r²SCAN predicts that In₃AsS₃ (P2₁/m) (remark: without LO-TO splitting) has a maximum zone-center phonon frequency (no LO-TO splitting) of 340 1/cm.
HSE06 predicts that HfNi4Hg (F-43m) (remark: without LO-TO splitting) has a maximum zone-center phonon frequency (no LO-TO splitting) of 355 1/cm.
MACE-MPA-0 (machine-learned potential) gives Sc6CSb (R-3) (remark: doubtful; without LO-TO splitting) a maximum zone-center phonon frequency (no LO-TO splitting) of 433 1/cm.
PET-MAD-S 1.6 (machine-learned potential) predicts that PbMgS2 (I-42d) (remark: without LO-TO splitting) has a maximum zone-center phonon frequency (no LO-TO splitting) of 337 1/cm.
PET-OMat-S (machine-learned potential) gives WIrCu (I4mm) (remark: without LO-TO splitting) a maximum zone-center phonon frequency (no LO-TO splitting) of 223 1/cm.
MACE-MPA-0 (machine-learned potential) gives K2PdTe2 (Cmc21) (remark: without LO-TO splitting) a maximum zone-center phonon frequency (no LO-TO splitting) of 182 1/cm.
SevenNet-0 (machine-learned potential) gives WMoIr2Co4 (Amm2) (remark: without LO-TO splitting) a maximum zone-center phonon frequency (no LO-TO splitting) of 239 1/cm.
PET-OMat-S (machine-learned potential) gives Ag₂NiCuAl₆ (Amm2) (remark: without LO-TO splitting) a maximum zone-center phonon frequency (no LO-TO splitting) of 361 1/cm.